First-principles data

MgNb (space group C2/m) | DFT-r2SCAN | net magnetic moment μ: 0.00 Bohr magnetons per atom
CuFeInO4 (space group P2/m) | r2SCAN+U+rVV10 | maximum magnetic moment on an individual atom: 3.79 μB | saturation magnetic polarisation Js: 0.00 T | ferromagnetic stabilization energy relative to the lowest competing magnetic order: -65 meV per magnetic atom